Simulation summary

- single Co adatom on Mn-substituted Ru(0001) (Mn in 1/4 of the top layer): r²SCAN+rVV10 (remark: this method missed its lab check on metal adatoms; the added element's arrangement is assumed) Eb of the adatom relative to the free atom (negative = bound) -4.119 eV
- pristine W(100), one impact of a neutral 8 eV He atom, incident along the normal, on a line that passes 1.21 Å from W at the top and 1.58 Å from W at the top, slab at 0 K, at the moment of the greatest force on the projectile: r²SCAN molecular dynamics (remark: one trajectory, not a mean) force felt by the impacting particle 15.8 eV/Å, rNN(projectile–W) 1.36 Å, depth of the projectile relative to the highest host atom (positive below, negative above) -0.45 Å, E_kin of the projectile 0.46 eV